1. OH-terminated anatase TiO₂(001) (4.7 terminal OH nm⁻²), surface O atom (bonded to H and 2 Ti, and to Ti of the adsorbate; 1.2 Å below the adsorbate-free surface's top heavy atom) beside the adsorbed product of the step O-Ti(OEt)3* + H2O → O-Ti(OH)(OEt)2* + EtOH (earlier: Ti(OEt)4 monomer binds at O-H and loses OEt as EtOH), coverage 0.78 per nm²: PBEsol ΔSCF on r2SCAN+rVV10 geometries (remark: its lab check passed, but had no case like this; the real surface's full reconstruction is left out; the product may have lower forms) binding energy E_b of the oxygen 1s level with respect to the vacuum level of the surface without adsorbates (calibrated to one measured line) 536.90 eV, oxygen 1s core-electron binding energy shift (ΔCEBE) from the same level in the substrate 1.21 eV
2. aqueous-phase Si–O bond cleavage of Si(NH₂)(OH)₂–OSiH₃ (silicon oxynitride cluster) by HF₂⁻ in the presence of NH₄⁺, 3 further explicit waters, etchant at 1 mol/L, its parts already together, associative path: ωB97M-V/SMD//B3LYP-D4 (remark: this method missed its lab check) electronic energy of the reactant complex relative to the isolated reactants -63.7 kJ/mol, electronic energy of the Si–F bond-forming first transition state with respect to the separated reactants -53.0 kJ/mol, electronic energy of formation of the first intermediate (adduct) from the isolated reactants -110.2 kJ/mol, TS2 electronic energy referenced to the free reactants (Si-F bond-forming step) -66.0 kJ/mol, ΔE_el(separated reactants → adduct IM2) -112.3 kJ/mol, ΔE(TS3, Si–O cleavage) relative to isolated reactants -44.9 kJ/mol
3. Hf-N cleavage by aqueous HF₂⁻ etchant on surface-oxidized Hf nitride (surface cluster model HfF₃-NH₂), 3 further explicit waters, etchant at 1 mol/L, a path on which the metal first binds the new group: r2SCAN-D4/SMD//B3LYP-D4 (remark: this method missed its lab check; the metal has fewer neighbors than in many solids, so may react far more easily than its film; the metal may hold too few waters; ωB97M-V's barriers on metals are below measured ones) largest free energy barrier at 25 °C measured from the reactants or any preceding minimum 44.6 kJ/mol, log₁₀(k_TST/s⁻¹) per bond (25 °C, [etchant] = 1 M) 5.0
4. gas-phase dissociation PCl2(hmds)⁺ → PCl2 + hmds⁺ (rearranged), hmds: bis(trimethylsilyl)amido: ωB97M-V//ωB97X-D3(BJ) (remark: not checked against measurements) energy of dissociation at 0 K 1.07 eV
5. O/Ir(111) at θ = 1/4 ML, fcc hollow sites, (2×2), band of the C-H stretch of CH2 bonded to two C (the 3rd highest in wavenumber of 3 such; one mode per cell) at the reacting site after the step Ru(EtCp)2 → C14H17Ru* + H* (Ru(EtCp)2 dissociates at a C-H bond of an ethyl's CH3), 1.0 nm² cell: rev-vdW-DF2 (remark: such values missed their lab check in r2SCAN+rVV10; the product may have lower forms) harmonic frequency 2736 cm^-1
6. gaseous MoS3, name: molybdenum trisulfide: G0W0@ωB97X-D3(BJ)//ωB97X-D3(BJ) (remark: not checked against measurements) ionisation energy of occupied level 7, counted from the highest, degenerate levels grouped 20.6 eV, ionisation energy of occupied level 8, counted from the highest, degenerate levels grouped 21.0 eV
7. Ti on Al sites at the coincidence-matched bcc Ta(110)/NiAl(110) interface, one solute atom per 0.70 nm², matched at 2:3 surface cells, rotated by 0°, Ta strained by 0.1% and 0.1%: RPBE (remark: the same calculation in r2SCAN missed its lab check; an idealized interface, with no sites tried inside the Ta; the conductor would break within itself first) solute-induced change in the work of separation per solute atom in the Rice-Wang model, solute on the NiAl side after fracture (negative = embrittling) -0.07 eV
8. amorphous 1:4:1 indium-gallium-zinc oxide, O atom (bonded to 4 Ga; 3.62 Å from the defect) at interstitial H (charge +1; as a hydroxyl; nearest metals Ga at 2.4 Å, Ga at 2.4 Å, Ga at 2.8 Å, Zn at 3.0 Å and Ga at 3.1 Å): r2SCAN meta-GGA (remark: such values missed their lab check; a learned potential made the glass) ¹⁷O NMR quadrupolar coupling parameter C_Q 3.09 MHz, electric field gradient asymmetry parameter 0.45